Computed values

Within DFT (PBEsol), Al_Ca-V_Ca pair in CaAl4 (I4/mmm) (remark: the same calculation in r2SCAN missed its lab check on diffusion in compounds) is found to have a defect formation energy (effective), E_f^eff, for the on-stoichiometry crystal at 300 °C of 1.01 eV.

Interstitial Al in Al3Ni (Pnma) was studied in r2SCAN meta-GGA (remark: not checked against measurements; its lowest form is Al on Ni's site plus Ni interstitial), where its defect formation energy (effective), E_f^eff, for the on-stoichiometry crystal at 300 °C equals 2.02 eV and its E_b for Al on Ni's site and Ni interstitial (> 0 is attractive) equals 0.81 eV.